Calculated properties

Crystal, Functional, h_Ge above the clean-surface top atomic plane [Å], off-center displacement of Ge [Å], d_min(Ge–Ru) [Å], QTAIM charge of Ge [e], Maximum host-atom displacement Δr_max [Å]
"Ge-doped Ru(10-11) (one substitutional dopant, site 0.3 Å below the surface)", rev-vdW-DF2, -0.08, 0.22, 2.63, 0.12, 0.07